Computed values

polar orthorhombic (Pca21) ZrO2 with Y on 6.25% of the cation sites and Ta on 6.25% of the cation sites, (001) film at +2% biaxial strain, one quasi-random Zr28Y2Ta2O64 cell, uniform polarization reversal through the tetragonal structure by DFT (LDA) (remark: not checked against measurements; the tetragonal structure is no minimum here, so the path may pass by others) → energy of the switched state referenced to the as-built state, dopants staying on the same sites -3.6 meV per formula unit, half the switched polarization along c 49.5 μC/cm²
elementary step cyclo[CCHCH(O)CHCHCH]* + O* -> cyclo[CCCH(O)CHCHCH]* + OH* on the Mo(110) surface by harmonic transition-state theory on r2SCAN+rVV10//rev-vdW-DF2 (remark: the same calculation in rev-vdW-DF2 missed its lab check on barriers) → log10 of the forward rate constant in site⁻¹ s⁻¹ at 200 °C and unit coverages -6.9, log10 of the forward rate constant in site⁻¹ s⁻¹ at 300 °C and unit coverages -3.4, log10 of the forward rate constant in site⁻¹ s⁻¹ at 400 °C and unit coverages -1.0, log10(k_rev/s⁻¹) at 300 °C, per site at unit coverages 5.1
CH₃NH* decomposition to CH₃* and NH* over the Si-terminated (210) facet of TiSi (lattice parameters ordered b < c < a) by harmonic transition-state theory on rev-vdW-DF2 (remark: this method missed its lab check on barriers) → log10 of the forward rate coefficient in s⁻¹ at 200 °C 0.1, log10 of the forward rate coefficient in s⁻¹ at 300 °C 2.5, log10 of the forward rate coefficient in s⁻¹ at 400 °C 4.1, log10(k_rev/s⁻¹) at 300 °C, per site at unit coverages -4.2
amorphous InGaZnO_x (In/Ga/Zn molar ratio 1/3/6), O atom (neighbours Ga at 1.85 Å (which has 4 O), Zn at 1.89 Å (4 O), Zn at 1.94 Å (4 O)), no defects, quench #3, broadening = 1 eV, energy calibrated to expt. ZnO peak by r2SCAN with half a core hole (remark: not checked against measurements; a learned potential made the glass) → peak absorption cross section at the oxygen K edge (1st peak out of 3) 1.28 Mb, O K-edge XAS peak cross-section (peak 2 of 3) 0.97 Mb, σ_abs at the 3rd of 3 O K-edge peaks 0.53 Mb
layer of Br adatoms on the N-terminated ε-TaN(101̄1) surface, surface cell area 1.12 nm² by rev-vdW-DF2 (remark: not checked against measurements; the surface itself rearranges) → integral formation energy per adsorbate at 8.9 nm⁻², referred to gaseous Br₂ -1.92 eV, integral formation energy per adsorbate at 10.7 nm⁻², referred to gaseous Br₂ -1.53 eV
HCHO adsorption on Si(100)-2×1 with a single H on each atom of every dimer, coverage 0.85 per nm², reacted: CH3O (with H from the surface, on Si) by ωB97M-V//r2SCAN+rVV10 (remark: not checked against measurements; other products may be lower) → reactive adsorption energy from the gas (negative if exothermic) -2.03 eV
monoclinic hafnium(IV) oxide, Tiᵢ, charge -1, spin 1/2, about C1 symmetry, nucleus: O with 4 Hf at 2.12 to 2.24 Å, 4.53 Å from the atom with the most spin by DD-PBE0 on HSE06 geometries → ¹⁷O isotropic hyperfine coupling constant -4.99 MHz, electron–nuclear dipolar coupling constant T for ¹⁷O (A∥ = A_iso + 2T) -1.55 MHz, Voronoi atomic spin population ρ 0.012 electrons
aqueous cleavage of the Si-O bond of Si(CH3)(OH)2-OSiH3 (a cluster model of a low-k organosilicate) by NH2OH (by its O), 3 additional explicit H₂O, etchant at 1 mol L⁻¹, associative reaction path by ωB97M-V/C-PCM//B3LYP-D4 (remark: this method missed its lab check) → overall free-energy barrier ΔG‡ (25 °C, largest climb from the reactants or any earlier minimum) 101.0 kJ/mol, log10 of the pseudo-first-order Eyring rate constant per bond in s⁻¹ at 25 °C and 1 mol/L etchant -4.9